DFT results

Task: estimate the r²SCAN result for Rh2Zn3 (I4/mmm).
Answer: electrical resistivity due to phonon scattering at 300 K in the direction of highest conductivity, calculated with r²SCAN 7.63 uOhm cm, ρ_max/ρ_min over crystal directions in r2SCAN 1.32, r2SCAN electron-phonon resistivity at 77 K in the Ziman approximation 1.53 uOhm cm, phonon-limited temperature coefficient of resistivity α (r2SCAN, 300 K) 0.353 % per K, Drude momentum relaxation time at T = 300 K calculated with r²SCAN 17.7 fs and r2SCAN plasma frequency 5.78 eV

Task: estimate the r²SCAN result for CsCl-type MgRh (Pm-3m).
Answer: electrical resistivity due to phonon scattering at 300 K in the direction of highest conductivity, calculated with r²SCAN 4.39 uOhm cm, ρ_max/ρ_min over crystal directions in r2SCAN 1.00, r2SCAN electron-phonon resistivity at 77 K in the Ziman approximation 0.77 uOhm cm, temperature coefficient of the phonon-limited resistivity at 300 K 0.357 % per K, Drude momentum relaxation time at T = 300 K calculated with r²SCAN 21.5 fs and r2SCAN plasma frequency 7.21 eV

Q: What does r²SCAN give for TbAlB4 (Pbam)?
A: The electrical resistivity due to phonon scattering at 300 K in the direction of highest conductivity, calculated with r²SCAN is 7.25 uOhm cm.

Q: What does r²SCAN give for Ge2NbTa3V6 (P3m1)?
A: The electrical resistivity due to phonon scattering at 300 K in the direction of highest conductivity, calculated with r²SCAN is 81.69 uOhm cm, the ρ_max/ρ_min over crystal directions in r2SCAN is 1.60, the r2SCAN electron-phonon resistivity at 77 K in the Ziman approximation is 15.73 uOhm cm, the phonon-limited temperature coefficient of resistivity α (r2SCAN, 300 K) is 0.369 % per K, the Drude momentum relaxation time at T = 300 K calculated with r²SCAN is 4.5 fs and the r2SCAN plasma frequency is 3.17 eV.

Task: estimate the r²SCAN result for NTi2Zn2 (P-3m1).
Answer: electrical resistivity due to phonon scattering at 300 K in the direction of highest conductivity, calculated with r²SCAN 21.41 uOhm cm, ρ_max/ρ_min over crystal directions in r2SCAN 1.83, resistivity due to phonon scattering at 77 K, calculated with Ziman's formula 3.72 uOhm cm, phonon-limited temperature coefficient of resistivity α (r2SCAN, 300 K) 0.388 % per K, Drude momentum relaxation time at T = 300 K calculated with r²SCAN 11.1 fs and r2SCAN plasma frequency 4.18 eV

Task: estimate the r²SCAN result for As2Ni4Y (P42/mnm).
Answer: electrical resistivity due to phonon scattering at 300 K in the direction of highest conductivity, calculated with r²SCAN 25.86 uOhm cm, ρ_max/ρ_min over crystal directions in r2SCAN 2.26, resistivity due to phonon scattering at 77 K, calculated with Ziman's formula 6.05 uOhm cm, phonon-limited temperature coefficient of resistivity α (r2SCAN, 300 K) 0.365 % per K, Drude momentum relaxation time at T = 300 K calculated with r²SCAN 15.0 fs and r2SCAN plasma frequency 2.82 eV

Task: estimate the r²SCAN result for CaCuNi2Zn2 (Cmmm).
Answer: electrical resistivity due to phonon scattering at 300 K in the direction of highest conductivity, calculated with r²SCAN 5.83 uOhm cm, ρ_max/ρ_min over crystal directions in r2SCAN 3.53, r2SCAN electron-phonon resistivity at 77 K in the Ziman approximation 1.88 uOhm cm, phonon-limited temperature coefficient of resistivity α (r2SCAN, 300 K) 0.357 % per K, Drude momentum relaxation time at T = 300 K calculated with r²SCAN 20.0 fs and r2SCAN plasma frequency 4.71 eV

Q: What does r²SCAN give for SmPd4Au4 (I4/mmm)?
A: The electrical resistivity due to phonon scattering at 300 K in the direction of highest conductivity, calculated with r²SCAN is 6.86 uOhm cm, the ρ_max/ρ_min over crystal directions in r2SCAN is 1.04, the r2SCAN electron-phonon resistivity at 77 K in the Ziman approximation is 1.40 uOhm cm, the phonon-limited temperature coefficient of resistivity α (r2SCAN, 300 K) is 0.347 % per K, the Drude momentum relaxation time at T = 300 K calculated with r²SCAN is 29.9 fs and the r2SCAN plasma frequency is 4.82 eV.

Task: estimate the r²SCAN result for CoGe3Th (I4mm).
Answer: electrical resistivity due to phonon scattering at 300 K in the direction of highest conductivity, calculated with r²SCAN 19.04 uOhm cm, ρ_max/ρ_min over crystal directions in r2SCAN 2.96, r2SCAN electron-phonon resistivity at 77 K in the Ziman approximation 3.97 uOhm cm, phonon-limited temperature coefficient of resistivity α (r2SCAN, 300 K) 0.361 % per K, Drude momentum relaxation time at T = 300 K calculated with r²SCAN 14.9 fs and r2SCAN plasma frequency 3.67 eV

Q: What does r²SCAN give for DyGa5Rh (P4/mmm)?
A: The electrical resistivity due to phonon scattering at 300 K in the direction of highest conductivity, calculated with r²SCAN is 14.21 uOhm cm, the ρ_max/ρ_min over crystal directions in r2SCAN is 1.50, the r2SCAN electron-phonon resistivity at 77 K in the Ziman approximation is 2.91 uOhm cm, the phonon-limited temperature coefficient of resistivity α (r2SCAN, 300 K) is 0.352 % per K, the Drude momentum relaxation time at T = 300 K calculated with r²SCAN is 11.0 fs and the r2SCAN plasma frequency is 5.28 eV.

Task: estimate the r²SCAN result for AlB2-type DyGa2.
Answer: electrical resistivity due to phonon scattering at 300 K in the direction of highest conductivity, calculated with r²SCAN 24.36 uOhm cm, ρ_max/ρ_min over crystal directions in r2SCAN 1.99, r2SCAN electron-phonon resistivity at 77 K in the Ziman approximation 6.17 uOhm cm, phonon-limited temperature coefficient of resistivity α (r2SCAN, 300 K) 0.345 % per K, Drude momentum relaxation time at T = 300 K calculated with r²SCAN 6.9 fs and r2SCAN plasma frequency 4.91 eV

Task: estimate the r²SCAN result for B2CTi2 (P63/mmc).
Answer: electrical resistivity due to phonon scattering at 300 K in the direction of highest conductivity, calculated with r²SCAN 7.29 uOhm cm, ρ_max/ρ_min over crystal directions in r2SCAN 1.34, r2SCAN electron-phonon resistivity at 77 K in the Ziman approximation 0.24 uOhm cm, phonon-limited temperature coefficient of resistivity α (r2SCAN, 300 K) 0.553 % per K, Drude momentum relaxation time at T = 300 K calculated with r²SCAN 50.6 fs and r2SCAN plasma frequency 3.32 eV

Q: What does r²SCAN give for B8Os3W (P63/mmc)?
A: The electrical resistivity due to phonon scattering at 300 K in the direction of highest conductivity, calculated with r²SCAN is 5.02 uOhm cm, the ρ_max/ρ_min over crystal directions in r2SCAN is 4.78, the r2SCAN electron-phonon resistivity at 77 K in the Ziman approximation is 1.15 uOhm cm, the temperature coefficient of the phonon-limited resistivity at 300 K is 0.429 % per K, the Drude momentum relaxation time at T = 300 K calculated with r²SCAN is 21.3 fs and the r2SCAN plasma frequency is 4.65 eV.

Q: What does r²SCAN give for C2N2Ta3Ti (R-3m)?
A: The electrical resistivity due to phonon scattering at 300 K in the direction of highest conductivity, calculated with r²SCAN is 36.08 uOhm cm, the ρ_max/ρ_min over crystal directions in r2SCAN is 1.09, the r2SCAN electron-phonon resistivity at 77 K in the Ziman approximation is 6.67 uOhm cm, the phonon-limited temperature coefficient of resistivity α (r2SCAN, 300 K) is 0.371 % per K, the Drude momentum relaxation time at T = 300 K calculated with r²SCAN is 2.1 fs and the r2SCAN plasma frequency is 7.81 eV.

Q: What does r²SCAN give for C5Ti2V3 (R-3m)?
A: The electrical resistivity due to phonon scattering at 300 K in the direction of highest conductivity, calculated with r²SCAN is 65.55 uOhm cm, the ρ_max/ρ_min over crystal directions in r2SCAN is 1.14, the r2SCAN electron-phonon resistivity at 77 K in the Ziman approximation is 7.34 uOhm cm, the phonon-limited temperature coefficient of resistivity α (r2SCAN, 300 K) is 0.415 % per K, the Drude momentum relaxation time at T = 300 K calculated with r²SCAN is 4.5 fs and the r2SCAN plasma frequency is 3.99 eV.

Q: What does r²SCAN give for N3ScZr2 (Immm)?
A: The electrical resistivity due to phonon scattering at 300 K in the direction of highest conductivity, calculated with r²SCAN is 11.63 uOhm cm.

Task: estimate the r²SCAN result for Tm2Re3Os (P63/mmc).
Answer: electrical resistivity due to phonon scattering at 300 K in the direction of highest conductivity, calculated with r²SCAN 51.87 uOhm cm

Q: What does r²SCAN give for NdB2C2 (P4/mbm)?
A: The electrical resistivity due to phonon scattering at 300 K in the direction of highest conductivity, calculated with r²SCAN is 15.24 uOhm cm, the ρ_max/ρ_min over crystal directions in r2SCAN is 1.18, the r2SCAN electron-phonon resistivity at 77 K in the Ziman approximation is 1.41 uOhm cm, the temperature coefficient of the phonon-limited resistivity at 300 K is 0.475 % per K, the Drude momentum relaxation time at T = 300 K calculated with r²SCAN is 11.5 fs and the r2SCAN plasma frequency is 5.14 eV.

Q: What does r²SCAN give for Al5Cu4Ni (C2/m)?
A: The electrical resistivity due to phonon scattering at 300 K in the direction of highest conductivity, calculated with r²SCAN is 4.23 uOhm cm.

Q: What does r²SCAN give for Li4Mg2AlSi (P-4m2)?
A: The electrical resistivity due to phonon scattering at 300 K in the direction of highest conductivity, calculated with r²SCAN is 11.71 uOhm cm, the ρ_max/ρ_min over crystal directions in r2SCAN is 1.57, the r2SCAN electron-phonon resistivity at 77 K in the Ziman approximation is 1.53 uOhm cm, the phonon-limited temperature coefficient of resistivity α (r2SCAN, 300 K) is 0.394 % per K, the Drude momentum relaxation time at T = 300 K calculated with r²SCAN is 21.1 fs and the r2SCAN plasma frequency is 4.17 eV.

Task: estimate the r²SCAN result for C2NTaW2 (Amm2).
Answer: electrical resistivity due to phonon scattering at 300 K in the direction of highest conductivity, calculated with r²SCAN 18.42 uOhm cm, ρ_max/ρ_min over crystal directions in r2SCAN 1.38, r2SCAN electron-phonon resistivity at 77 K in the Ziman approximation 1.58 uOhm cm, phonon-limited temperature coefficient of resistivity α (r2SCAN, 300 K) 0.493 % per K, Drude momentum relaxation time at T = 300 K calculated with r²SCAN 45.2 fs and r2SCAN plasma frequency 2.31 eV

Task: estimate the r²SCAN result for Be2Ni2P (P3m1).
Answer: electrical resistivity due to phonon scattering at 300 K in the direction of highest conductivity, calculated with r²SCAN 11.65 uOhm cm

Q: What does r²SCAN give for TiNbB4 (Cmcm)?
A: The electrical resistivity due to phonon scattering at 300 K in the direction of highest conductivity, calculated with r²SCAN is 5.60 uOhm cm.

Q: What does r²SCAN give for FeN4 (P-1)?
A: The electrical resistivity due to phonon scattering at 300 K in the direction of highest conductivity, calculated with r²SCAN is 27.10 uOhm cm.

Q: What does r²SCAN give for CsCl-type InPd?
A: The electrical resistivity due to phonon scattering at 300 K in the direction of highest conductivity, calculated with r²SCAN is 10.34 uOhm cm, the ρ_max/ρ_min over crystal directions in r2SCAN is 1.00, the r2SCAN electron-phonon resistivity at 77 K in the Ziman approximation is 2.30 uOhm cm, the phonon-limited temperature coefficient of resistivity α (r2SCAN, 300 K) is 0.341 % per K, the Drude momentum relaxation time at T = 300 K calculated with r²SCAN is 7.4 fs and the r2SCAN plasma frequency is 8.01 eV.

Task: estimate the r²SCAN result for antiperovskite InLu3N.
Answer: electrical resistivity due to phonon scattering at 300 K in the direction of highest conductivity, calculated with r²SCAN 22.89 uOhm cm, ρ_max/ρ_min over crystal directions in r2SCAN 1.00, r2SCAN electron-phonon resistivity at 77 K in the Ziman approximation 3.73 uOhm cm, phonon-limited temperature coefficient of resistivity α (r2SCAN, 300 K) 0.377 % per K, Drude momentum relaxation time at T = 300 K calculated with r²SCAN 18.7 fs and r2SCAN plasma frequency 3.38 eV

Task: estimate the r²SCAN result for Au4Be3 (I4/mmm).
Answer: electrical resistivity due to phonon scattering at 300 K in the direction of highest conductivity, calculated with r²SCAN 10.21 uOhm cm, ρ_max/ρ_min over crystal directions in r2SCAN 1.19, r2SCAN electron-phonon resistivity at 77 K in the Ziman approximation 2.02 uOhm cm, phonon-limited temperature coefficient of resistivity α (r2SCAN, 300 K) 0.364 % per K, Drude momentum relaxation time at T = 300 K calculated with r²SCAN 6.5 fs and r2SCAN plasma frequency 8.35 eV

Q: What does r²SCAN give for N3ScTi2 (Immm)?
A: The electrical resistivity due to phonon scattering at 300 K in the direction of highest conductivity, calculated with r²SCAN is 16.70 uOhm cm, the ρ_max/ρ_min over crystal directions in r2SCAN is 1.31, the r2SCAN electron-phonon resistivity at 77 K in the Ziman approximation is 1.26 uOhm cm, the temperature coefficient of the phonon-limited resistivity at 300 K is 0.454 % per K, the Drude momentum relaxation time at T = 300 K calculated with r²SCAN is 7.0 fs and the r2SCAN plasma frequency is 6.08 eV.

Task: estimate the r²SCAN result for CsTi6Ge6Te6 (Fmmm).
Answer: electrical resistivity due to phonon scattering at 300 K in the direction of highest conductivity, calculated with r²SCAN 16.80 uOhm cm, ρ_max/ρ_min over crystal directions in r2SCAN 326.40, r2SCAN electron-phonon resistivity at 77 K in the Ziman approximation 3.17 uOhm cm, phonon-limited temperature coefficient of resistivity α (r2SCAN, 300 K) 0.378 % per K, Drude momentum relaxation time at T = 300 K calculated with r²SCAN 25.3 fs and r2SCAN plasma frequency 2.75 eV

Q: What does r²SCAN give for V2CH2 (P-3m1)?
A: The electrical resistivity due to phonon scattering at 300 K in the direction of highest conductivity, calculated with r²SCAN is 11.15 uOhm cm, the ρ_max/ρ_min over crystal directions in r2SCAN is 1.19, the r2SCAN electron-phonon resistivity at 77 K in the Ziman approximation is 0.71 uOhm cm, the phonon-limited temperature coefficient of resistivity α (r2SCAN, 300 K) is 0.468 % per K, the Drude momentum relaxation time at T = 300 K calculated with r²SCAN is 11.4 fs and the r2SCAN plasma frequency is 5.87 eV.

Q: What does r²SCAN give for Zr2BeBN (R-3m)?
A: The electrical resistivity due to phonon scattering at 300 K in the direction of highest conductivity, calculated with r²SCAN is 10.49 uOhm cm.

Task: estimate the r²SCAN result for ordered Hf0.5Ti0.5B2 (Immm).
Answer: electrical resistivity due to phonon scattering at 300 K in the direction of highest conductivity, calculated with r²SCAN 5.66 uOhm cm, ρ_max/ρ_min over crystal directions in r2SCAN 1.22, r2SCAN electron-phonon resistivity at 77 K in the Ziman approximation 0.29 uOhm cm, phonon-limited temperature coefficient of resistivity α (r2SCAN, 300 K) 0.513 % per K, Drude momentum relaxation time at T = 300 K calculated with r²SCAN 47.3 fs and r2SCAN plasma frequency 4.14 eV